Computed values

| crystal | space group | system | method | remark | result | measured |
|---|---|---|---|---|---|---|
| hafnium silicon selenide (HfSiSe) | P4/nmm | cell parameters taken from HfSiTe | r2SCAN | - | computed band gap 0.00 eV | - |
| Ge3Si | P-4m2 | - | GFN1-xTB (tight binding) | - | shear modulus (Hill average) 36.25 GPa; Young's modulus (Hill average) 93.21 GPa; elastic constant C11 125.4 GPa; elastic constant C12 38.39 GPa; elastic constant C13 54.35 GPa; elastic constant C33 107.4 GPa | - |
| 1T-hafnium diselenide | - | (0001)-plane biaxial strain: +1% | LDA | without LO-TO splitting | highest zone-center phonon 215 cm⁻¹ | - |
| Al4As2PSb | Pmm2 | - | PBE0 | - | computed band gap 2.04 eV | - |
| AlAsGaSb | P3m1 | uniaxial strain ∥ [1-100]: -0.5% | SevenNet-0+D3(BJ) (machine-learned potential) | - | volume 25.6 Å³ per atom | - |
| zinc-blende GaP | F-43m | - | GLLB-SC | - | electron effective mass 0.32 electron masses | electron mass 0.35 m_e (298 K) |
| MoN2W | P-3m1 | under biaxial strain of +2.4% in the (0001) plane, other dimensions fixed | PET-OMat-S (machine-learned potential) | - | energy relative to the unstrained cell 26.91 meV/atom; mean in-plane stress, positive in tension 16.61 GPa | - |
| TiSiO4 | I41md | - | vdW-DF2 | doubtful: it includes the strain energy of another functional's geometry | formation energy -2.89 eV per atom | - |
| AsIn2Sb | Ima2 | - | PBEsol | - | density 5.691 g/cm³; mean distance to the nearest neighbour 2.682 Å; lattice constant a 8.888 Å; lattice constant b 8.900 Å; lattice constant c 12.58 Å | - |
| Al5PAs2Sb2 | R3m | - | r2SCAN | - | hole mass (harmonic mean over directions) 0.289 m_e | - |
| O8ScTa2Y | C2 | sheared by +2.25% between the [100] and [010] axes | PBE | doubtful | electron effective mass 1.48 electron masses | - |
| C2Cd3Se2Zn3 | Cmm2 | - | PBEsol | doubtful | density of states within about 0.2 eV of the Fermi level 0.045 states/eV per atom | - |
| lithium vanadium pyrophosphate (LiVP2O7) | P21 | - | PBE+U | - | magnetic moment 0.18 μB per atom | - |
| CGe3Si4 | Amm2 | uniaxial strain ∥ [010]: +0.8% | PBEsol | - | volume 18.3 Å³ per atom | - |
| CuInO | P4322 | - | PBEsol | - | volume 17.8 Å³ per atom | - |
| Ge2TiZr | Pmma | (001)-plane biaxial strain: -2% | PBE | - | volume 17.5 Å³ per atom | - |